First-principles data

Si segregated at the Σ3 (112)[1-10] symmetric tilt grain boundary in fcc Cu, 1 solute atom per 0.63 nm²; DFT-r2SCAN (remark: not checked against measurements); free-surface segregation energy from a substitutional site in bulk Cu (negative if bound) (solute at its most stable site on either fracture surface): -0.42 eV
Bi at the CSL interface of Cu(111) with two graphene layers, area per solute 0.66 nm², commensurate at 12:13 surface cells, twist angle of 16.1°, in-plane strains of -1.5% and -1.5% in the graphene; r2SCAN+rVV10 (remark: not checked against measurements; an idealized interface, with no sites tried inside the graphene); free-surface segregation energy from a substitutional site in bulk Cu (negative if bound) (solute on the graphene fracture surface): 0.50 eV
interfacial Zr in the Cu(111)/N-TaN(0001) coincidence interface (N-terminated TaN, WC structure type), solute coverage 1 atom per 0.66 nm², 4:3 coincidence cell, 30° rotation, TaN strained -0.6% and -0.6%; DFT-r2SCAN (remark: not checked against measurements; an idealized interface, with no sites tried inside the TaN; the two sides sheared, so it depends on the coverage; the fracture surfaces are metastable); free-surface segregation energy from a substitutional site in bulk Cu (negative if bound) (solute on the TaN fracture surface): -4.60 eV
Au at the Cu(111)/β-Si3N4(0001) coincidence interface, solute coverage 1 atom per 0.50 nm², 9:1 coincidence cell, 0° rotation, Si3N4 strained -0.3% and -0.3%; DFT-r2SCAN (remark: not checked against measurements; an idealized interface, with no sites tried inside the Si3N4; may not be fully relaxed; the conductor would break within itself first; the fracture surfaces are metastable; includes a transfer of charge that parted faces wouldn't have); free-surface segregation energy from a substitutional site in bulk Cu (negative if bound) (solute on the Si3N4 fracture surface): 0.75 eV
Si at the coincidence boundary between Cu (111) and 3C-SiC (-1-1-1) terminated by C, solute coverage 1 atom per 0.72 nm², 13:9 coincidence cell, 13.9° rotation, SiC strained -1.4% and -1.4%; DFT-r2SCAN (remark: not checked against measurements; an idealized interface, with no sites tried inside the SiC); free-surface segregation energy from a substitutional site in bulk Cu (negative if bound) (solute on the Cu fracture surface): -0.43 eV
chlorine at the coincidence-lattice interface of copper (111) with the oxygen-terminated (0001) face of α-quartz SiO2, solute coverage 1 atom per 0.66 nm², 4:1 coincidence cell, 0° rotation, SiO2 strained 2.8% and 2.8%; DFT-r2SCAN (remark: not checked against measurements; an idealized interface, with no sites tried inside the SiO2; the conductor would break within itself first; the bare oxygen-rich face may have a lower form); free-surface segregation energy from a substitutional site in bulk Cu (negative if bound) (solute on the Cu fracture surface): -5.00 eV
Al at the Cu(111)/TiN(111) coincidence interface with Ti-terminated TiN, solute coverage 1 atom per 0.66 nm², 4:3 coincidence cell, 30° rotation, TiN strained -2.4% and -2.4%; DFT-r2SCAN (remark: not checked against measurements; an idealized interface, with no sites tried inside the TiN; the conductor would break within itself first); free-surface segregation energy from a substitutional site in bulk Cu (negative if bound) (solute on the TiN fracture surface): 0.80 eV
P at the coincidence-site-lattice (CSL) interface of Cu(111) and trigonal Ta2N(0001) with Ta termination, solute coverage 1 atom per 0.72 nm², 13:9 coincidence cell, 13.9° rotation, Ta2N strained -1.2% and -1.2%; DFT-r2SCAN (remark: not checked against measurements; an idealized interface, with no sites tried inside the Ta2N; the conductor would break within itself first); free-surface segregation energy from a substitutional site in bulk Cu (negative if bound) (solute on the Ta2N fracture surface): -2.37 eV
Ag at the coincidence interface of Cu(111) with bcc Ta(110), one impurity atom per 0.78 nm², near-coincidence match of 14:10 surface cells, in-plane rotation 10.2°, misfit accommodated by straining the tantalum 3.1% and -2.7%; DFT-r2SCAN (remark: not checked against measurements; an idealized interface, with no sites tried inside the Ta; the conductor would break within itself first); free-surface segregation energy from a substitutional site in bulk Cu (negative if bound) (solute on the Cu fracture surface): -0.59 eV
Ru at the coincidence interface of Cu(111) with Ru(0001), one impurity atom per 0.72 nm², near-coincidence match of 13:12 surface cells, in-plane rotation 16.1°, misfit accommodated by straining the ruthenium -2.7% and -2.7%; DFT-r2SCAN (remark: not checked against measurements; an idealized interface, with no sites tried inside the Ru; the conductor would break within itself first); free-surface segregation energy from a substitutional site in bulk Cu (negative if bound) (solute on the Ru fracture surface): 0.55 eV
Mn at the coincidence interface of Cu(111) with Ti(0001), one solute atom per 0.66 nm², matched at 4:3 surface cells, rotated by 30°, Ti strained by -0.6% and -0.6%; DFT-r2SCAN (remark: not checked against measurements; an idealized interface, with no sites tried inside the Ti; the conductor would break within itself first); free-surface segregation energy from a substitutional site in bulk Cu (negative if bound) (solute on the Ti fracture surface): 0.28 eV
bismuth at the coincidence-lattice interface of copper (111) with the aluminum-terminated (0001) face of α-phase Al2O3, solute coverage 1 atom per 0.72 nm², 13:4 coincidence cell, 13.9° rotation, Al2O3 strained -4.2% and -4.2%; DFT-r2SCAN (remark: not checked against measurements; an idealized interface, with no sites tried inside the Al2O3; the cell's two interfaces act on each other across the thin layer; the fracture surfaces are metastable); free-surface segregation energy from a substitutional site in bulk Cu (negative if bound) (solute on the Cu fracture surface): -3.50 eV